Calculated properties

Q: What does PET-OMat-S (machine-learned potential) give for Be$_2$BVO$_6$ (space group R3)?
A: The bulk modulus is 54 GPa.

Q: What does CHGNet 0.3.0+D3(BJ) (machine-learned potential) give for RbKMnF$_4$ (space group I4mm)?
A: The bulk modulus is 43 GPa.

Task: estimate the PBE result for zincblende cadmium sulphide (space group F$\bar{4}$3m).
Answer: bulk modulus 54 GPa
In experiments on CdS (P63mc), the bulk modulus is 62 GPa.

Task: estimate the MACE-MPA-0 (machine-learned potential) result for ZrNbWC$_3$ (space group P3m1).
Answer: bulk modulus 334 GPa

Q: What does PBEsol give for NaCd$_3$ (space group Pm$\bar{3}$m)?
A: The bulk modulus is 39 GPa.

Task: estimate the PET-OMAD-S (machine-learned potential) result for Tl$_6$Sb$_5$Bi (space group P$\bar{4}$m2) (on the lattice of In6Sb5Bi).
Answer: bulk modulus 49 GPa

Task: estimate the optB88-vdW result for InGaSeTe (space group P$\bar{6}$m2).
Answer: bulk modulus 26 GPa

Task: estimate the PET-OMat-S (machine-learned potential) result for Ca$_2$MnVO$_6$ (space group P4/mmm).
Answer: bulk modulus 155 GPa

Task: estimate the PET-OMAD-S+D3(BJ) (machine-learned potential) result for InGaS$_2$ (space group P$\bar{6}$m2) (on the lattice of InGaSe2).
Answer: bulk modulus 14 GPa

Task: estimate the MACE-MPA-0 (machine-learned potential) result for MgZn$_4$O$_5$ (space group P6$_3$mc).
Answer: bulk modulus 129 GPa

Q: What does PBEsol give for Na (space group Im-3m)?
A: The bulk modulus is 8 GPa.
When it is measured, the bulk modulus is 6.8 GPa (300 K).

Q: What does MACE-MPA-0 (machine-learned potential) give for NbTa$_2$O$_6$ (space group P$\bar{3}$m1) (remark: doubtful: it relaxed to a cell whose proportions differ from the given one's by over 8%)?
A: The bulk modulus is 297 GPa.

Task: estimate the PBE result for Cd3Zn3SSe5 (space group P3m1).
Answer: bulk modulus 51 GPa

Q: What does PBEsol give for MgCu2-type SrAl$_2$ (space group Fd$\bar{3}$m)?
A: The bulk modulus is 52 GPa.

Task: estimate the PET-OMat-S (machine-learned potential) result for SrZrPd$_2$As$_2$ (space group R3m).
Answer: bulk modulus 72 GPa

Q: What does SevenNet-l3i5 (machine-learned potential) give for W$_3$MoCrN$_5$ (space group P3m1)?
A: The bulk modulus is 352 GPa.

Task: estimate the PET-OMAD-S+D3(BJ) (machine-learned potential) result for ZrPCl (space group P3m1).
Answer: bulk modulus 37 GPa

Task: estimate the rigid-ion Morse (force field) result for Sr$_2$ZrSnO$_6$ (space group Amm2) (remark: doubtful).
Answer: bulk modulus 168 GPa

Task: estimate the PBE+D3 result for rocksalt magnesium telluride (started as P3221).
Answer: bulk modulus 50 GPa

Q: What does EAM (force field) give for Fe2Co3Pt3 (space group R-3m)?
A: The bulk modulus is 265 GPa.

Task: estimate the r2SCAN result for ScInN$_2$ (space group R$\bar{3}$m).
Answer: bulk modulus 200 GPa

Task: estimate the PET-OMAD-S (machine-learned potential) result for W$_2$AlN$_3$ (space group P3m1).
Answer: bulk modulus 255 GPa

Task: estimate the LDA result for In$_2$AlAs$_2$Sb (space group P3m1).
Answer: bulk modulus 59 GPa

Task: estimate the PET-OMat-S (machine-learned potential) result for Li$_2$Cr$_3$SeO$_8$ (space group R$\bar{3}$m).
Answer: bulk modulus 117 GPa

Q: What does SevenNet-l3i5+D3(BJ) (machine-learned potential) give for HfTiS4 (space group P-3m1)?
A: The bulk modulus is 44 GPa.

Q: What does r²SCAN+D3(BJ) give for Cu$_2$InAlO$_4$ (space group P$\bar{3}$m1)?
A: The bulk modulus is 161 GPa.

Q: What does PBE give for Ge$_4$S$_7$Se (space group R3m)?
A: The bulk modulus is 49 GPa.

Task: estimate the SevenNet-0 (machine-learned potential) result for HfMnCo (space group Imma) (remark: not the ground state).
Answer: bulk modulus 141 GPa

Q: What does MACE-MPA-0 (machine-learned potential) give for PZT 50/50 (space group P4mm)?
A: The bulk modulus is 58 GPa.
As measured, PbZr0.5Ti0.5O3 (alloy) has a bulk modulus of 76 GPa (ceramic, sample possibly porous).

Task: estimate the PBE result for PdCd3 (space group Pm-3m) (on the lattice of ZrCd3).
Answer: bulk modulus 40 GPa

Q: What does AM05 give for fcc gold?
A: The bulk modulus is 173 GPa.
When it is measured, the bulk modulus is 173.2 GPa (298 K, isothermal).

Task: estimate the MACE-MPA-0 (machine-learned potential) result for NbWGeSi3 (space group Cm).
Answer: bulk modulus 207 GPa